With r²SCAN + spin-orbit coupling, we obtain for CrHfN2 (I4_1/amd, #141) an orbital moment μ_L of Cr for spins parallel to the c axis of -0.013 μ_B, an orbital moment μ_L of Hf for spins parallel to the c axis of -0.015 μ_B and a Hf orbital moment for magnetization along the a axis of -0.015 μ_B.

Calculations on Rh2MnSi (P4/mmm, #123) with r²SCAN + spin-orbit coupling yield an orbital moment μ_L of Mn for spins parallel to the c axis of 0.013 μ_B and a Mn orbital moment for magnetization along the a axis of 0.016 μ_B.

Calculations on gamma-iron disilicide with r²SCAN + spin-orbit coupling yield an orbital magnetic moment of iron with spins along [1 1 −1] of 0.033 μ_B and an orbital magnetic moment of iron with spins along [1 −1 0] of 0.033 μ_B.

With r²SCAN + spin-orbit coupling, we obtain for Zr4Co3Rh (R-3m, #166) an orbital moment μ_L of Rh for spins parallel to the c axis of 0.021 μ_B and a Rh orbital moment for magnetization along the a axis of 0.020 μ_B.

Calculations on V3AuN (Cmmm, #65) with r²SCAN + spin-orbit coupling yield an orbital moment μ_L of Au for spins parallel to the c axis of 0.009 μ_B.

With r²SCAN + spin-orbit coupling, we obtain for MgVPd6 (P4/mmm) an orbital moment μ_L of V for spins parallel to the c axis of 0.020 μ_B and a V orbital moment for magnetization along the a axis of 0.021 μ_B.

Calculations on CrFeCo2 (Imm2, #44) with r²SCAN + spin-orbit coupling yield a Cr orbital moment for magnetization along the a axis of -0.007 μ_B, a Fe orbital moment for magnetization along the a axis of 0.045 μ_B, a Cr orbital moment for magnetization along the b axis of -0.009 μ_B and a Fe orbital moment for magnetization along the b axis of 0.045 μ_B.

Calculations on TaMn3Pt12 (P4/mmm) with r²SCAN + spin-orbit coupling yield a Ta orbital moment for magnetization along the a axis of -0.006 μ_B.

With r²SCAN + spin-orbit coupling, we obtain for murashkoite (iron(III) phosphide) a Fe orbital moment for magnetization along the b axis of 0.020 μ_B and a Fe orbital moment for magnetization along the a axis of 0.024 μ_B.

With r²SCAN + spin-orbit coupling, we obtain for CsMnInCl6 (P312, #149) an orbital moment μ_L of Mn for spins parallel to the c axis of 0.005 μ_B and an orbital magnetic moment of manganese with spins along [1 −1 0] of 0.004 μ_B.

Calculations on Tl2CaMnCl6 (R-3, #148) with r²SCAN + spin-orbit coupling yield an orbital moment μ_L of Mn for spins parallel to the c axis of 0.004 μ_B and a Mn orbital moment for magnetization along the a axis of 0.004 μ_B.

Calculations on Fe2AlGe (P4/mmm, #123) with r²SCAN + spin-orbit coupling yield an orbital moment μ_L of Fe for spins parallel to the c axis of 0.069 μ_B and a Fe orbital moment for magnetization along the a axis of 0.046 μ_B.

With r²SCAN + spin-orbit coupling, we obtain for MoFeRh6 (P4/mmm, #123) an orbital moment μ_L of Fe for spins parallel to the c axis of 0.060 μ_B and a Fe orbital moment for magnetization along the a axis of 0.063 μ_B.

With r²SCAN + spin-orbit coupling, we obtain for NiPt3Ag2 (P-3m1) an orbital moment μ_L of Ni for spins parallel to the c axis of 0.044 μ_B and a Ni orbital moment for magnetization along the a axis of 0.005 μ_B.

Calculations on Y2Fe3Al (P6_3/mmc, #194) with r²SCAN + spin-orbit coupling yield an orbital moment μ_L of Fe for spins parallel to the c axis of 0.056 μ_B, an Y orbital moment for magnetization along the a axis of -0.006 μ_B and a Fe orbital moment for magnetization along the a axis of 0.053 μ_B.

Calculations on Ti2Fe2Co2InGa (P-4m2, #115) with r²SCAN + spin-orbit coupling yield an orbital moment μ_L of Fe for spins parallel to the c axis of 0.054 μ_B.